DFT results

ordered HfSb0.5As0.25P0.25 (space group P-3m1) was studied in r2SCAN, where its formation energy per atom equals -1.0 eV atom⁻¹.
the La-Ir-In compound LaIrIn2 (space group Cmcm) was studied in r²SCAN+SOC, where its formation energy per atom equals -0.7 eV atom⁻¹.
Within HSE06, NaAgGa2Se4 (sodium silver gallium selenide) (space group I-4) is found to have a formation energy per atom of -0.8 eV atom⁻¹.
Within HSE06, VNbO4 (vanadium niobium oxide) (space group Cmm2) (remark: doubtful: it includes the strain energy of another functional's geometry) is found to have a formation energy per atom of -2.7 eV atom⁻¹.
ordered Ba2C2Br0.5Cl0.5 (space group C2) was studied in LDA (remark: doubtful: it includes the strain energy of another functional's geometry), where its formation energy per atom equals -0.8 eV atom⁻¹.
SrAu5Zn (space group I-4m2) was studied in PET-MAD-S 1.6 (machine-learned potential), where its formation energy per atom equals -0.4 eV atom⁻¹.
Within PET-OMat-S (machine-learned potential), the Co-Ag compound Co3Ag2 (space group P3m1) is found to have a formation energy per atom of 0.3 eV atom⁻¹.
the Sc-Ag-Au-Al compound Sc6Ag5AuAl6 (space group P3) was studied in r2SCAN, where its formation energy per atom equals -0.5 eV atom⁻¹.
Within MS2, ordered Ga0.4Al0.6N (space group Imm2) (remark: doubtful: it includes the strain energy of another functional's geometry) is found to have a formation energy per atom of -1.0 eV atom⁻¹.
Within HSE06, Nb5MoC6 (niobium molybdenum carbide) (space group P-62m) is found to have a formation energy per atom of -0.2 eV atom⁻¹.
Cu2HgSnSe2S2 (space group Fmm2) was studied in HSE06 (remark: doubtful: it includes the strain energy of another functional's geometry), where its formation energy per atom equals -0.4 eV atom⁻¹.
Within HSE06, ordered In0.8Ga0.2P0.8Sb0.2 (space group Imm2) (remark: doubtful: it includes the strain energy of another functional's geometry) is found to have a formation energy per atom of -0.3 eV atom⁻¹.
Cu3InTiSe4 (copper indium titanium selenide) (space group P-43m) was studied in r2SCAN, where its formation energy per atom equals -0.5 eV atom⁻¹.
Within AM05, the Y-Lu-Au compound YLuAu6 (space group Pmm2) (remark: doubtful: it includes the strain energy of another functional's geometry) is found to have a formation energy per atom of -0.7 eV atom⁻¹.
Within BEEF-vdW, HfTi2VSe8 (hafnium titanium vanadium selenide) (space group P2/m) (remark: doubtful: it includes the strain energy of another functional's geometry) is found to have a formation energy per atom of -1.0 eV atom⁻¹.
Within r2SCAN, Ta4AuSiC2 (space group P-6m2) is found to have a formation energy per atom of -0.5 eV atom⁻¹.
Within PET-OMat-S (machine-learned potential), PrFeSi (praseodymium iron silicide) (space group P4/nmm) (remark: doubtful: it relaxed to a cell whose proportions differ from the given one's by over 8%) is found to have a formation energy per atom of -0.6 eV atom⁻¹.
Within r2SCAN, the Co-Rh-Pt-Al compound CoRh3Pt2Al8 (space group Cm) is found to have a formation energy per atom of -0.9 eV atom⁻¹.
the Mg-Cu-Ga compound MgCu3Ga2 (space group P63/mmc) was studied in PBEsol, where its formation energy per atom equals -0.1 eV atom⁻¹.
Si7C (space group I-42m) was studied in PBEsol, where its formation energy per atom equals 0.1 eV atom⁻¹.
Within r2SCAN, Ca3S5O (space group Imm2) is found to have a formation energy per atom of -1.6 eV atom⁻¹.
the Sr-Ga compound Sr2Ga3 (space group Cmcm) was studied in HSE06, where its formation energy per atom equals -0.5 eV atom⁻¹.
Within mBEEF, Li2PdI6 (lithium palladium iodide) (space group P-31m) (remark: doubtful: it includes the strain energy of another functional's geometry) is found to have a formation energy per atom of -0.8 eV atom⁻¹.
Within r2SCAN, B8P2As2Bi3Sb (space group Pm) is found to have a formation energy per atom of 0.4 eV atom⁻¹.
Within HSE06, the Sc-Hf-Au compound ScHfAu4 (space group C2/m) (remark: doubtful: it includes the strain energy of another functional's geometry) is found to have a formation energy per atom of -0.8 eV atom⁻¹.
Within PBEsol, Zr4AsS5 (space group C2/m) is found to have a formation energy per atom of -1.5 eV atom⁻¹.
Within r²SCAN+SOC, the La-Y-Hf compound La2Y2Hf3 (space group Amm2) (remark: doubtful: it includes the strain energy of another functional's geometry) is found to have a formation energy per atom of 0.2 eV atom⁻¹.
Within AM05, PdIn3 (space group Cmcm) (remark: doubtful: it includes the strain energy of another functional's geometry) is found to have a formation energy per atom of -0.3 eV atom⁻¹.
BaZrF6 (space group Cmme) was studied in LDA (remark: doubtful: it includes the strain energy of another functional's geometry), where its formation energy per atom equals -4.1 eV atom⁻¹.
Within r²SCAN+D3(BJ), an atomically thin sheet of ordered W0.6Mo0.4SSe (space group Cm) (1 layer) is found to have a formation energy per atom of -0.8 eV atom⁻¹.
Within SevenNet-l3i5 (machine-learned potential), the V-Cr-W compound V3Cr3W2 (space group C2) is found to have a formation energy per atom of -0.1 eV atom⁻¹.
Within PET-OMat-S+D3(BJ) (machine-learned potential), VTe2H (space group R3m) is found to have a formation energy per atom of -0.3 eV atom⁻¹.